Computed values

r2SCAN+rVV10 with HSE06 band edges predicts that P63/mmc LiNbO2(0001) on R-3 ZnTiO3(0001) has a valence-band offset (LiNbO2 minus ZnTiO3) of 3.49 eV and a conduction-band offset (LiNbO2 minus ZnTiO3) of 1.09 eV.
r2SCAN+rVV10 predicts that I-42d CuAlTe2(110) on I-42d CdSnP2(110), fit 3 (remark: this method missed its lab check) has a valence-band offset (CuAlTe2 minus CdSnP2) of 0.48 eV and a conduction-band offset (CuAlTe2 minus CdSnP2) of 1.21 eV.
r2SCAN+rVV10 with HSE06 band edges predicts that double perovskite tricalcium tungstate (10-1) on rhombohedral NaInS2(10-14) has a valence-band offset (Ca3WO6 minus NaInS2) of -1.34 eV and a conduction-band offset (Ca3WO6 minus NaInS2) of 0.48 eV.
r2SCAN+rVV10 with HSE06 band edges gives cubic boron phosphide (110) on orthorhombic bismuth metasilicate (110) a valence-band offset (BP minus Bi2SiO5) of 1.32 eV.
r2SCAN+rVV10 with HSE06 band edges predicts that chalcopyrite CaGeN2(101) on orthorhombic thallium iodide (010) has a valence-band offset (CaGeN2 minus TlI) of -0.42 eV.
r2SCAN+rVV10 with HSE06 band edges predicts that Pbcn CaB2O4(101) on Fm-3m SrSe(100) has a valence-band offset (CaB2O4 minus SrSe) of -3.47 eV and a conduction-band offset (CaB2O4 minus SrSe) of 0.81 eV.
r2SCAN+rVV10 with HSE06 band edges gives pyrochlore lanthanum zirconate (110) on cubic silicon(110) a valence-band offset (La2Zr2O7 minus Si) of -3.10 eV and a conduction-band offset (La2Zr2O7 minus Si) of 1.33 eV.
r2SCAN+rVV10 with HSE06 band edges gives cubic strontium titanate (100) on tetragonal BST50(110) [perovskite (100)] a valence-band offset (SrTiO3 minus BaSrTi2O6) of -0.02 eV and a conduction-band offset (SrTiO3 minus BaSrTi2O6) of 0.01 eV.
r2SCAN+rVV10 with HSE06 band edges predicts that cubic beryllium sulfide (110) on tetragonal silver aluminum sulfide (101) has a valence-band offset (BeS minus AgAlS2) of -0.58 eV and a conduction-band offset (BeS minus AgAlS2) of 0.31 eV.
r2SCAN+rVV10 with HSE06 band edges predicts that orthorhombic silver copper sulfide (001) on ε-GaSe(0001) has a valence-band offset (AgCuS minus GaSe) of 0.77 eV and a conduction-band offset (AgCuS minus GaSe) of 0.12 eV.
HSE06 gives chalcopyrite silver indium telluride (110) on chalcopyrite silver gallium telluride (110) (remark: not checked against measurements) a valence-band offset (AgInTe2 minus AgGaTe2) of 0.00 eV and a conduction-band offset (AgInTe2 minus AgGaTe2) of -0.27 eV.
HSE06 gives P-4m2 CdZnTe2(112) [zincblende (110)] on I-42d CdSnAs2(110), fit 2 (remark: not checked against measurements) a valence-band offset (CdZnTe2 minus CdSnAs2) of -0.15 eV and a conduction-band offset (CdZnTe2 minus CdSnAs2) of 1.19 eV.
r2SCAN+rVV10 with HSE06 band edges gives cubic gallium antimonide (100) on zinc-blende zinc telluride (100), coincidence cell 2 a valence-band offset (GaSb minus ZnTe) of 0.52 eV. When the interface of GaSb with ZnTe is measured, the valence band offset is 0.34 eV (GaSb's edge is the higher, (110) face, crystalline ZnTe on GaSb(110), photoemission).
r2SCAN+rVV10 with HSE06 band edges gives cubic aluminum arsenide (100) on defect chalcopyrite zinc indium telluride (100) a valence-band offset (AlAs minus ZnIn2Te4) of -0.21 eV and a conduction-band offset (AlAs minus ZnIn2Te4) of 0.33 eV.
r2SCAN+rVV10 with HSE06 band edges predicts that rock-salt nickel oxide (100) on cubic calcium selenide (100) has a valence-band offset (NiO minus CaSe) of -1.33 eV and a conduction-band offset (NiO minus CaSe) of 0.45 eV.
r2SCAN+rVV10 with dielectric-dependent hybrid r2SCAN band edges predicts that cubic copper(I) bromide (110) on tetragonal AlInAs2(100) [zincblende (110)], coincidence cell 3 (remark: this method missed its lab check) has a valence-band offset (CuBr minus AlInAs2) of -0.69 eV and a conduction-band offset (CuBr minus AlInAs2) of 0.40 eV.